First-principles data

| crystal | system | method | remark | result |
|---|---|---|---|---|
| NH2- and NH-covered beta-phase Si3N4(0001) (6.0 and 6.0 per nm², respectively) | Si atom (in SiH3; bonded to 3 H, and to N of the surface) of the adsorbed product of the step N-H* + Si2H6 → N-SiH3* + SiH4, adsorption density 0.67 nm⁻² | r2SCAN ΔSCF on r2SCAN+rVV10 geometries | not checked against measurements; the product may have lower forms | Si 2p3/2 binding energy shift relative to Si bonded to 3 H and Si in gas-phase Si2H6 -1.39 eV; Si 2p3/2 BE shift due to initial-state effects (ref. Si bound to 3 H and Si in Si2H6 vapour) -0.54 eV; final-state contribution to the Si 2p3/2 core-level shift relative to Si bonded to 3 H and Si in gas-phase Si2H6 -0.85 eV |
| bare, unpassivated (001) surface of the C54 polymorph of TiSi2 | Si atom (bonded to 3 H and N; one of 2 alike) of intact adsorbed trisilylamine, adsorption density 0.64 nm⁻² | RPBE ΔSCF on r2SCAN+rVV10 geometries | not checked against measurements; the thin slab distorts; the surface is metastable, as it has a lower form; at best metastable, as a reacted form is lower; a bond of the surface opens | shift in Si 2p3/2 binding energy from that of Si bonded to 3 H and N in SiH3(NSi2H6) vapor, after adding the surface's pre-adsorption work function -2.04 eV |
| Si(100)-(2×1), with one F on each dimer atom | Si atom (in Cl2HSi; bonded to H and 2 Cl, and to F of the surface) of reacted SiHCl3 (split into Cl2FHSi (with F from the slab, with no bond to the surface) and Cl (on Si)), coverage 0.85 per nm² | r2SCAN ΔSCF on r2SCAN+rVV10 geometries | not checked against measurements; other products may be lower | Si 2p3/2 core-level binding energy shift ΔEB referenced to Si coordinated by H and 3 Cl in the free SiHCl3 molecule -0.54 eV; initial-state part of the Si 2p3/2 shift (relative to Si bonded to H and 3 Cl in gaseous SiHCl3) 0.26 eV; final-state (screening) part of the Si 2p3/2 shift (relative to Si bonded to H and 3 Cl in gaseous SiHCl3) -0.80 eV |
| pristine copper (111) substrate | Si atom (in SiH3; bonded to 3 H, and to 3 Cu of the surface; one of 2 alike) of reacted Si2H6 (split into 2 × SiH3 (on Cu)), adsorption density 1.14 nm⁻² | PBEsol ΔSCF on r2SCAN+rVV10 geometries | not checked against measurements; other products may be lower | ΔBE(Si 2p3/2) vs. Si bonded to 3 H and Si in Si2H6(g) after adding Φ of the adsorbate-free surface -2.05 eV |
| clean monoclinic ZrO2(-111) slab | Si atom (in C3H10NSi; bonded to N and 3 C) of reacted SiMe3(NHSiMe3) (split into C3H9Si (on O) and C3H10NSi (on Zr)), adsorption density 0.75 nm⁻² | r2SCAN ΔSCF on r2SCAN+rVV10 geometries | not checked against measurements; other products may be lower | core-level Si 2p3/2 binding-energy shift (relative to Si bonded to N and 3 C in gaseous SiMe3(NHSiMe3)) -0.65 eV; initial-state part of the Si 2p3/2 shift (relative to Si bonded to N and 3 C in gaseous SiMe3(NHSiMe3)) 0.53 eV; final-state (screening) part of the Si 2p3/2 shift (relative to Si bonded to N and 3 C in gaseous SiMe3(NHSiMe3)) -1.18 eV |
| bare NiAl(110) | Si atom (in C2H6ClSi; bonded to 2 C and Cl, and to Ni of the surface) of reacted SiMe2Cl2 (split into C2H6ClSi (on Al and Ni) and Cl (on Al and Ni)), coverage 1.08 per nm² | r2SCAN ΔSCF on r2SCAN+rVV10 geometries | not checked against measurements; other products may be lower | core-level Si 2p3/2 binding-energy shift (relative to Si bonded to 2 C and 2 Cl in gaseous SiMe2Cl2, after adding the adsorbate-free surface's work function) -2.94 eV; initial-state part of the Si 2p3/2 shift (relative to Si bonded to 2 C and 2 Cl in gaseous SiMe2Cl2, after adding the adsorbate-free surface's work function) -0.22 eV; final-state (screening) part of the Si 2p3/2 shift (relative to Si bonded to 2 C and 2 Cl in gaseous SiMe2Cl2, after adding the adsorbate-free surface's work function) -2.72 eV |
| amorphous InGaZnO4 with 6.9 OH per nm² | Si atom (in Cl4Si2; bonded to Cl and Si, and to 2 O of the surface) of the adsorbed product of the step O-H* + O-Si(SiCl3)Cl2* → (O)2Si(SiCl3)Cl* + HCl (earlier: Si2Cl6 binds at O-H and loses Cl as HCl; SiCl3 = trichlorosilyl), coverage 0.86 per nm² | PBEsol ΔSCF on r2SCAN+rVV10 geometries | not checked against measurements; one small patch, and a learned potential made the glass; the surface is metastable, as it has a lower form; the product may have lower forms | Si 2p3/2 binding energy shift relative to Si bonded to 3 Cl and Si in gas-phase Si2Cl6 -2.56 eV |
| pristine Si0.5Ge0.5(100) with buckled dimers in a p(2×2) arrangement | Si atom (in Cl2HSi; bonded to H and 2 Cl, and to Ge of the surface) of reacted SiHCl3 (split into Cl2HSi (on Ge) and Cl (on Si)), adsorption density 0.82 nm⁻² | PBEsol ΔSCF on r2SCAN+rVV10 geometries | not checked against measurements; one random arrangement of the alloy; other products may be lower | Si 2p3/2 core-level binding energy shift ΔEB referenced to Si coordinated by H and 3 Cl in the free SiHCl3 molecule -2.84 eV |
| pristine cobalt (0001) substrate | Si atom (in C6H18N3Si; bonded to 3 N, and to 3 Co of the surface) of reacted SiH(NMe2)3 (split into C6H18N3Si (on Co) and H (on Co)), adsorption density 1.19 nm⁻² | PBEsol ΔSCF on r2SCAN+rVV10 geometries | not checked against measurements; other products may be lower | core-level Si 2p3/2 binding-energy shift (relative to Si bonded to H and 3 N in gaseous SiH(NMe2)3, after adding the adsorbate-free surface's work function) -0.34 eV |
| clean Si-Co-Si trilayer-terminated CoSi2(111) | Si atom (in C4H12NSi; bonded to 2 H and N, and to Co of the surface) of reacted SiH3(NEt2) (split into C4H12NSi (on Co and Si) and H (on Co and Si)), adsorption density 0.91 nm⁻² | PBEsol ΔSCF on r2SCAN+rVV10 geometries | not checked against measurements; other products may be lower | core-level Si 2p3/2 binding-energy shift (relative to Si bonded to 3 H and N in gaseous SiH3(NEt2), after adding the adsorbate-free surface's work function) -1.12 eV |
| bare W(110) | Si atom (in SiH; bonded to H, and to 4 W of the surface) of reacted SiH2Cl2 (split into SiH2 (on W) and 2 × Cl (on W)), coverage 0.88 per nm² | RPBE ΔSCF on r2SCAN+rVV10 geometries | not checked against measurements; other products may be lower | Si 2p3/2 core-level shift relative to Si bonded to 2 H and 2 Cl in gas-phase SiH2Cl2 after adding the work function of the adsorbate-free surface -4.59 eV |
| O(2×2)/Ru(0001) surface with hcp-site O at 1/4 ML coverage | Si atom (bonded to 4 C) of intact adsorbed SiMe4, adsorption density 0.99 nm⁻² | RPBE ΔSCF on r2SCAN+rVV10 geometries | not checked against measurements; the hole is probably overscreened in this small cell | core-level Si 2p3/2 binding-energy shift (relative to Si bonded to 4 C in gaseous SiMe4, after adding the adsorbate-free surface's work function) -0.57 eV |
| clean monoclinic HfO2(001) slab | Si atom (in SiH3; bonded to 3 H, and to O of the surface) of reacted SiH4 (split into SiH3 (on Hf and O) and H (on Hf)), adsorption density 0.95 nm⁻² | PBEsol ΔSCF on r2SCAN+rVV10 geometries | not checked against measurements; the surface is metastable, as it has a lower form; other products may be lower | Si 2p3/2 binding energy shift relative to Si bonded to 4 H in gas-phase SiH4 0.32 eV |
| pristine α-Al2O3(0001) | Si atom (in C3H9Si; bonded to 3 C, and to O of the surface) of the adsorbed product of the step SiMe3Cl → SiMe3* + Cl*, adsorption density 0.73 nm⁻² | HSE06 ΔSCF on r2SCAN+rVV10 geometries | not checked against measurements; the product may have lower forms | ΔEB(Si 2p3/2) relative to Si bound to one Cl and 3 C in gaseous (CH3)3SiCl -1.03 eV |
| α-cristobalite SiO2(101) surface with 4.9 single silanol groups per nm² | Si atom (in C3H8ClOSi; bonded to O, C and Cl, and to O of the surface) of the adsorbed product of the step O-Si(nPr)Cl2* + H2O → O-Si(nPr)Cl(OH)* + HCl (earlier: Si(nPr)Cl3 binds at O-H and loses Cl as HCl), adsorption density 0.61 nm⁻² | r2SCAN ΔSCF on r2SCAN+rVV10 geometries | not checked against measurements; the product may have lower forms | core-level Si 2p3/2 binding-energy shift (relative to Si bonded to C and 3 Cl in gaseous Si(nPr)Cl3) -0.91 eV; initial-state part of the Si 2p3/2 shift (relative to Si bonded to C and 3 Cl in gaseous Si(nPr)Cl3) -0.66 eV; final-state (screening) part of the Si 2p3/2 shift (relative to Si bonded to C and 3 Cl in gaseous Si(nPr)Cl3) -0.25 eV |
| (2×2)-O_fcc/Ir(111) at θ_O = 0.25 | Si atom (bonded to N and 3 C; one of 2 alike) of intact adsorbed SiMe3(NHSiMe3), adsorption density 0.98 nm⁻² | RPBE ΔSCF on r2SCAN+rVV10 geometries | not checked against measurements | core-level Si 2p3/2 binding-energy shift (relative to Si bonded to N and 3 C in gaseous SiMe3(NHSiMe3), after adding the adsorbate-free surface's work function) -0.50 eV |